wurtzite ZnO (P63mc), (V_O–V_O) defect complex, M_tot = 0 μ_B at q = +2, M_tot = 1 μ_B at q = +1 by DD-r2SCAN (remark: one charge is never the lowest (negative U)) -> (+1/+2) defect level above the top of the valence band 2.55 eV, (+1/+2) defect level below the bottom of the conduction band 0.80 eV
RuSi (Pm-3m), B hopping between interstitial positions, p(B2H6) = p(H2) = 1 bar, assuming a dilute solution and no compound formation by r2SCAN+rVV10 + harmonic transition-state theory on rescaled r2SCAN geometries and vibrations (remark: not checked against measurements) -> log10 permeability in atoms/(m·s) at 100 °C -30.3, log10 permeability in atoms/(m·s) at 400 °C -4.3, log10 permeability in atoms/(m·s) at 800 °C 7.8
gas-phase dissociative electron attachment e⁻ + BMe2(NSi2H6) → BMe(NSi2H6) + CH3⁻ by B2GP-PLYP-D3(BJ)//ωB97X-D3(BJ) (remark: not checked against measurements) -> minimum energy thermochemically required for the reaction at 0 K 4.28 eV
Σ9 (221)[1-10] symmetric tilt grain boundary in CsCl-type RuAl by RPBE (remark: not checked against measurements) -> specific grain boundary energy 1.392 J/m^2
reaction MoH(Cp)* → MoH* + (Cp)* on Mo(321) by harmonic transition-state theory on optB88-vdW//rev-vdW-DF2 (remark: the same calculation in rev-vdW-DF2 missed its lab check on barriers; only an estimate, as no saddle converged) -> log10(k_f/s⁻¹) at 200 °C -0.3, log10(k_f/s⁻¹) at 300 °C 2.1, log10(k_f/s⁻¹) at 400 °C 3.7, log10 of the reverse rate constant in s⁻¹ at 300 °C, per site at unit coverages -0.9
wurtzite CoO(0001) with 5.7 bridging OH per nm² (a model of cobalt's native oxide), full inhibitor layer of pyridine (bound by pyridine → pyridine*), 1.40 nm² cell, 2.8 molecules per nm² by r2SCAN+rVV10 (remark: this layer may not form) -> mean d(N-Co) of the bonds to the surface 2.03 angstrom, mean Bader (QTAIM) charge of a molecule's largest adsorbed fragment 0.01 e, Δμ_z of the cell relative to the uninhibited surface, with z along the outward normal and positive meaning positive end outward 1.08 e Å
O vacancy with 2 added H atoms near the amorphous HfO2/amorphous In2O3 interface, 2.0 angstroms inside the HfO2 (amorphous) from interface 1 by HISS (remark: one site in one model; one charge is only metastable; the passivant doesn't stay bonded at the defect; the same calculation in HSE06 missed its lab check) -> +4/+2 CTL referenced to the VBM of amorphous In2O3 3.54 eV
clean W(110), reaction Hf(MeCp)2Me2 → C14H19Hf* + H* (by C-H scission; Hf(MeCp)2Me2 = dimethylbis(methylcyclopentadienyl)hafnium) at a full inhibitor layer of aniline (bound by aniline → C6H6N* + ½ H2; 2.0 per nm²), less one molecule per cell,, 1.48 nm² of surface per supercell by optB88-vdW//r2SCAN+rVV10 (remark: not checked against measurements) -> reaction energy with the products still adsorbed, referenced to the separated reactants -1.68 eV
vacuum-separated Hf0.5Zr0.5O2 (101) slab containing 12 cation planes and constructed from the non-centrosymmetric orthorhombic structure (space group Pca2_1), P along c, Hf and Zr ordered on alternate planes, 1×2 in-plane supercell, transfer of 1 O²⁻ per 74 Å² from the negative side to the positive side by r2SCAN+rVV10 (remark: not checked against measurements) -> effective coordination number CN_eff for cation plane 7, starting from the surface with positive polarization charge 6.8, effective coordination number CN_eff for cation plane 8, starting from the surface with positive polarization charge 6.8, effective coordination number CN_eff for cation plane 9, starting from the surface with positive polarization charge 6.8, effective coordination number CN_eff for cation plane 10, starting from the surface with positive polarization charge 6.7, effective coordination number CN_eff for cation plane 11, starting from the surface with positive polarization charge 6.2, effective coordination number CN_eff for cation plane 12, starting from the surface with positive polarization charge 5.0
2H-MoS2, Ta_i by r2SCAN+rVV10 -> Q_Bader(Ta), q = +3 1.86 e, Q_Bader(Ta), q = +2 1.65 e
hydroxylated anatase TiO2(001) with 4.7 terminal OH/nm² after adsorption of 6.2 HF/nm², removal of one surface atom as TiF4(g), periodic surface cell, 1.28 nm² in area by HSE06//r2SCAN+rVV10 (remark: not checked against measurements; a rebuilt layer, which a real surface needn't reach; an upper bound) -> removal energy at the easiest site found, with any ligands taken from the surface 2.73 eV
alpha-Al2BaGe2, geometry optimized at the r²SCAN level, axis convention b < a < c by PBEsol + Boltzmann transport with a constant mean free path (remark: not checked against measurements) -> transverse Lorentz-force magnetoresistance Δρ/ρ (mean over three axes, B × MFP = 100 T nm) 3.4 %, transverse Lorentz-force magnetoresistance Δρ/ρ (mean over three axes, B × MFP = 1000 T nm) 160 %, ordinary (orbital) longitudinal magnetoresistance averaged over three axes at a field–mean-free-path product of 100 T nm 1.1 %, ordinary (orbital) longitudinal magnetoresistance averaged over three axes at a field–mean-free-path product of 1000 T nm 19 %